Simulation summary

## Sc3Bi2Se (Fddd)
r²SCAN results
formation energy per atom: -1.13 eV/atom